Calculated properties

* clean W(110) surface, reaction Ru(EtCp)2 → C14H17Ru* + H* (by C-H scission; Ru(EtCp)2 = bis(ethylcyclopentadienyl)ruthenium) at a full inhibitor layer of pyridine (bound by pyridine → C5H4N* + ½ H2; 4.7 per nm²), less one molecule per cell,, 1.48 nm² slab cell, gas phase at 10 Pa: transition-state theory on rev-vdW-DF2//r²SCAN+rVV10 (remark: not checked against measurements; the inhibitors move aside, over an unknown barrier; with estimated vibrations) Arrhenius activation energy of the reaction from the adsorbed state (250 °C) 1.06 eV, log10 of the rate constant of the reaction from the adsorbed state in s⁻¹ (250 °C) 2.4, log10 of the reverse rate constant in s⁻¹ (250 °C) 6.7, log10 of the reaction probability per collision (250 °C) -6.5
* amorphous Si$_{3}$N$_{4}$ with 4.3×10¹⁴ cm⁻² NH$_{2}$ and 4.3×10¹⁴ cm⁻² NH, reaction N-H* + CoCp2 → N-Co(C5H5)* + CpH (CoCp2 = bis(cyclopentadienyl)cobalt), 1.16 nm² slab cell, gas phase at 10 Pa: transition-state theory on HSE06-D3(BJ)//r²SCAN+rVV10 (remark: r2SCAN+rVV10 missed its lab check on sticking probabilities; a lower path may exist; a spin crossing wasn't calculated; its edge-sharing tetrahedra may be unusually reactive; its electronic state is in doubt; one patch of a glass that a learned potential made; the slab has a lower form) Arrhenius activation energy of the reaction from the adsorbed state (250 °C) 1.37 eV, log10 of the rate constant of the reaction from the adsorbed state in s⁻¹ (250 °C) -1.8, log10 of the reverse rate constant in s⁻¹ (250 °C) 6.8, log10 of the reaction probability per collision (250 °C) -12.1
* clean Cu(111) surface, reaction HfCl4 → HfCl3* + Cl* at a full inhibitor layer of butyl(dimethylamino)dimethylsilane (bound by SiMe2(nBu)(NMe2) → SiC8H20N* + ½ H2; 1.3 per nm²), less one molecule per cell,, 1.48 nm² slab cell, gas phase at 10 Pa: transition-state theory on r²SCAN+rVV10 (remark: not checked against measurements; with estimated vibrations) Arrhenius activation energy of the reaction from the adsorbed state (250 °C) 0.16 eV, log10 of the prefactor of the reaction from the adsorbed state in s⁻¹ (250 °C) 13.1, log10 of the rate constant of the reaction from the adsorbed state in s⁻¹ (250 °C) 11.6, log10 of the reverse rate constant in s⁻¹ (250 °C) 11.7, log10 of the forward rate per site in s⁻¹, ignoring the reverse reaction (250 °C) 4.1
* clean Ru(0001) surface, reaction Ru(acac)2(CO)2 → Ru(acac)2(CO)* + CO* (Ru(acac)2(CO)2 = bis(acetylacetonato)dicarbonylruthenium) at a full inhibitor layer of (dimethylamino)trimethylsilane (bound by SiMe3(NMe2) → SiC5H14N* + ½ H2; 1.9 per nm²), 1.57 nm² slab cell, gas phase at 10 Pa: transition-state theory on rev-vdW-DF2//r²SCAN+rVV10 (remark: not checked against measurements; a lower path may exist; from a constrained structure, not a true saddle; the inhibitors move aside, over an unknown barrier; the top may be a constrained point on the way into the layer; with estimated vibrations) Arrhenius activation energy of the reaction from the adsorbed state (250 °C) 1.28 eV, log10 of the rate constant of the reaction from the adsorbed state in s⁻¹ (250 °C) 1.4, log10 of the reverse rate constant in s⁻¹ (250 °C) 0.9, log10 of the forward rate per site in s⁻¹, ignoring the reverse reaction (250 °C) -5.9
* a-WO$_{3}$ with 4.1 OH/nm² (W native oxide model), reaction O-H* + Ru(dmbd)(CO)3 → O-Ru(CO)3(dmbd·H)* (Ru(dmbd)(CO)3 = tricarbonyl(2,3-dimethylbutadiene)ruthenium), 1.46 nm² slab cell, gas phase at 10 Pa: transition-state theory on rev-vdW-DF2//r²SCAN+rVV10 (remark: this method missed its lab check on sticking probabilities; a lower path may exist; one patch of a glass that a learned potential made) Arrhenius activation energy of the reaction from the adsorbed state (250 °C) 0.64 eV, log10 of the rate constant of the reaction from the adsorbed state in s⁻¹ (250 °C) 6.6, log10 of the reverse rate constant in s⁻¹ (250 °C) 7.8, log10 of the forward rate per site in s⁻¹, ignoring the reverse reaction (250 °C) -1.8
* amorphous Al2O3 with 7.2 OH per nm², reaction O-H* + SiPh(OMe)3 → O-SiPh(OMe)2* + MeOH (SiPh(OMe)3 = trimethoxy(phenyl)silane), 2.22 nm² cell, gas at 10 Pa: transition-state theory on r²SCAN+rVV10 (remark: this method missed its lab check on sticking probabilities; a higher saddle may lie on the way; a lower path may exist; an unconfirmed saddle; one patch of a glass that a learned potential made; the saddle may be that of another motion; the slab has a lower form; with estimated vibrations) Arrhenius activation energy of the reaction from the adsorbed state (250 °C) 0.35 eV, log10 of the prefactor of the reaction from the adsorbed state in s⁻¹ (250 °C) 13.1, log10 of the rate constant of the reaction from the adsorbed state in s⁻¹ (250 °C) 9.7, log10 of the reverse rate constant in s⁻¹ (250 °C) 9.3, log10 of the reaction probability per collision (250 °C) 0.0
* amorphous SiO2 with 4.1 OH per nm², reaction [C4H7O2]* + MoCl5 → Cl* + [C4H7O2]MoCl4 at a full inhibitor layer of butanoic acid (bound by nPrCOOH + OH* → C4H7O2* + H2O; 3.4 per nm²), 1.45 nm² cell, gas at 10 Pa: transition-state theory on r²SCAN+rVV10 (remark: not checked against measurements; an unconfirmed saddle; one patch of a glass that a learned potential made; the slab has a lower form; with estimated vibrations) Arrhenius activation energy of the reaction from the adsorbed state (400 °C) 1.95 eV, log10 of the prefactor of the reaction from the adsorbed state in s⁻¹ (400 °C) 13.2, log10 of the rate constant of the reaction from the adsorbed state in s⁻¹ (400 °C) -1.4, log10 of the reverse rate constant in s⁻¹ (400 °C) 0.6, log10 of the reaction probability per collision (400 °C) -9.9
* clean Pt(111) surface, reaction HfCpCl3 → HfCl3* + C5H5* (HfCpCl3 = trichloro(cyclopentadienyl)hafnium), 1.07 nm² slab cell, gas phase at 10 Pa: transition-state theory on r²SCAN+rVV10 (remark: this method missed its lab check on sticking probabilities; a lower path may exist; its electronic state is in doubt; the saddle covers only part of the step; with estimated vibrations) Arrhenius activation energy of the reaction from the adsorbed state (250 °C) 0.65 eV, log10 of the prefactor of the reaction from the adsorbed state in s⁻¹ (250 °C) 12.7, log10 of the rate constant of the reaction from the adsorbed state in s⁻¹ (250 °C) 6.4, log10 of the reverse rate constant in s⁻¹ (250 °C) -9.2, log10 of the reaction probability per collision (250 °C) 0.0
* bare C54-phase TiSi$_{2}$(001), reaction Ru(dmbd)(CO)3 → C9H9O3Ru* + H* (by C-H scission; Ru(dmbd)(CO)3 = tricarbonyl(2,3-dimethylbutadiene)ruthenium), 1.57 nm² slab cell, gas phase at 10 Pa: transition-state theory on rev-vdW-DF2//r²SCAN+rVV10 (remark: this method missed its lab check on sticking probabilities; other bonds change too; the slab has a lower form) Arrhenius activation energy of the reaction from the adsorbed state (250 °C) 0.97 eV, log10 of the rate constant of the reaction from the adsorbed state in s⁻¹ (250 °C) 2.2, log10 of the reverse rate constant in s⁻¹ (250 °C) 9.8, log10 of the reaction probability per collision (250 °C) 0.0
* 4H-SiC(0001), with one OH on each top Si atom, reaction OH* + BuSH → SBu* + H2O (BuSH = butanethiol), 0.98 nm² cell, gas at 10 Pa: transition-state theory on optB88-vdW//r²SCAN+rVV10 (remark: r2SCAN+rVV10 missed its lab check on sticking probabilities; a higher saddle may lie on the way; on the hexagonally stacked one of this polytype's two terraces) Arrhenius activation energy of the reaction from the adsorbed state (250 °C) 3.29 eV, log10 of the rate constant of the reaction from the adsorbed state in s⁻¹ (250 °C) -21.2, log10 of the reverse rate constant in s⁻¹ (250 °C) -10.0, log10 of the reaction probability per collision (250 °C) -33.3
* amorphous HfO$_{2}$ film surface with an areal OH density of 6.7/nm², reaction O-H* + HfCp2Me2 → O-Hf(C5H5)2Me* + CH4 (HfCp2Me2 = bis(cyclopentadienyl)dimethylhafnium) at a full inhibitor layer of (dimethylamino)trimethylsilane (bound by SiMe3(NMe2) + H* → SiC3H9* + C2H7N; 2.5 per nm²), less one molecule per cell,, 1.19 nm² slab cell, gas phase at 10 Pa: transition-state theory on rev-vdW-DF2//r²SCAN+rVV10 (remark: not checked against measurements; one patch of a glass that a learned potential made; with estimated vibrations) Arrhenius activation energy of the reaction from the adsorbed state (250 °C) 1.07 eV, log10 of the rate constant of the reaction from the adsorbed state in s⁻¹ (250 °C) 0.9, log10 of the reverse rate constant in s⁻¹ (250 °C) -5.0, log10 of the reaction probability per collision (250 °C) -9.6
* clean Mo(110) surface, reaction [C6H5N]H* + Mo(NtBu)2(NMe2)2 → [C6H5N]Mo(NtBu)2(NMe2)* + HNMe2 (Mo(NtBu)2(NMe2)2 = bis(tert-butylimido)bis(dimethylamido)molybdenum) at a full inhibitor layer of aniline (bound by aniline → C6H6N* + ½ H2; 2.6 per nm²), 1.54 nm² slab cell, gas phase at 10 Pa: transition-state theory on rev-vdW-DF2//r²SCAN+rVV10 (remark: not checked against measurements; from a constrained structure, not a true saddle; with estimated vibrations) Arrhenius activation energy of the reaction from the adsorbed state (250 °C) 1.53 eV, log10 of the rate constant of the reaction from the adsorbed state in s⁻¹ (250 °C) -5.2, log10 of the reverse rate constant in s⁻¹ (250 °C) 8.8, log10 of the reaction probability per collision (250 °C) -18.7
* pristine (100) surface of TiN, reaction benzaldehyde → C7H5O* + H* (by C-H scission, on the surface's metal atoms), 1.16 nm² slab cell, gas phase at 10 Pa: transition-state theory on r²SCAN+rVV10 (remark: this method missed its lab check on sticking probabilities) Arrhenius activation energy of the reaction from the adsorbed state (250 °C) 1.83 eV, log10 of the prefactor of the reaction from the adsorbed state in s⁻¹ (250 °C) 13.6, log10 of the rate constant of the reaction from the adsorbed state in s⁻¹ (250 °C) -4.0, log10 of the reaction probability per collision (250 °C) -1.2
* Cl-passivated Si(100)-2×1 with each dimer atom bonded to one Cl, reaction MoO2Cl2 → MoO2Cl2(Cl)* (in which the surface's Si-Cl bond parts, with what it took from the surface in brackets), 1.18 nm² slab cell, gas phase at 10 Pa: transition-state theory on optB88-vdW//r²SCAN+rVV10 (remark: r2SCAN+rVV10 missed its lab check on sticking probabilities) Arrhenius activation energy of the reaction from the adsorbed state (250 °C) 0.45 eV, log10 of the rate constant of the reaction from the adsorbed state in s⁻¹ (250 °C) 6.6, log10 of the reverse rate constant in s⁻¹ (250 °C) 6.8, log10 of the forward rate per site in s⁻¹, ignoring the reverse reaction (250 °C) -2.8
* hydroxylated ZrO$_{2}$($\bar{1}$11) in the monoclinic phase, with 4.5 bridging OH/nm², reaction O-H* + HfCl4 → O-HfCl3* + HCl at a full inhibitor layer of trimethoxy(propyl)silane (bound by Si(nPr)(OMe)3 + H* → SiC5H13O2* + CH4O; 2.3 per nm²), 1.33 nm² slab cell, gas phase at 10 Pa: transition-state theory on HSE06-D3(BJ)//r²SCAN+rVV10 (remark: not checked against measurements; other bonds change too; with estimated vibrations) Arrhenius activation energy of the reaction from the adsorbed state (250 °C) 1.11 eV, log10 of the rate constant of the reaction from the adsorbed state in s⁻¹ (250 °C) 0.6, log10 of the reverse rate constant in s⁻¹ (250 °C) 10.6, log10 of the reaction probability per collision (250 °C) -11.5
* clean Co(0001) surface, reaction HfCl4 → HfCl3* + Cl* at a full inhibitor layer of ethanol (bound by EtOH → C2H5O* + ½ H2; 5.4 per nm²), 1.47 nm² slab cell, gas phase at 10 Pa: transition-state theory on r²SCAN+rVV10 (remark: not checked against measurements; from a constrained structure, not a true saddle; the inhibitors move aside, over an unknown barrier; the top may be a constrained point on the way into the layer; with estimated vibrations) Arrhenius activation energy of the reaction from the adsorbed state (250 °C) 0.38 eV, log10 of the prefactor of the reaction from the adsorbed state in s⁻¹ (250 °C) 12.1, log10 of the rate constant of the reaction from the adsorbed state in s⁻¹ (250 °C) 8.4, log10 of the reverse rate constant in s⁻¹ (250 °C) 3.1, log10 of the forward rate per site in s⁻¹, ignoring the reverse reaction (250 °C) -1.4
* amorphous TiO$_{2}$ film surface with an areal OH density of 4.1/nm², reaction O-H* + Si(nPr)(OMe)3 → O-Si(nPr)(OMe)2* + MeOH (Si(nPr)(OMe)3 = trimethoxy(propyl)silane), 1.46 nm² slab cell, gas phase at 10 Pa: transition-state theory on r²SCAN+rVV10 (remark: this method missed its lab check on sticking probabilities; one patch of a glass that a learned potential made; the saddle covers only part of the step; the saddle may be that of another motion; with estimated vibrations) Arrhenius activation energy of the reaction from the adsorbed state (250 °C) 0.64 eV, log10 of the prefactor of the reaction from the adsorbed state in s⁻¹ (250 °C) 10.8, log10 of the rate constant of the reaction from the adsorbed state in s⁻¹ (250 °C) 4.6, log10 of the reverse rate constant in s⁻¹ (250 °C) 12.2, log10 of the reaction probability per collision (250 °C) -3.4
* AlN(0001) with 75% of the surface Al atoms bearing NH$_{2}$ and 25% bearing NH$_{3}$, reaction Ru(tmm)(CO)3 → Ru(tmm)(CO)2* + CO (Ru(tmm)(CO)3 = tricarbonyl(trimethylenemethane)ruthenium), 1.00 nm² slab cell, gas phase at 10 Pa: transition-state theory on rev-vdW-DF2//r²SCAN+rVV10 (remark: this method missed its lab check on sticking probabilities; the polar slab has an unscreened field; the saddle may be that of another motion) Arrhenius activation energy of the reaction from the adsorbed state (250 °C) 1.74 eV, log10 of the rate constant of the reaction from the adsorbed state in s⁻¹ (250 °C) -3.5, log10 of the reverse rate constant in s⁻¹ (250 °C) 5.8, log10 of the reaction probability per collision (250 °C) -17.3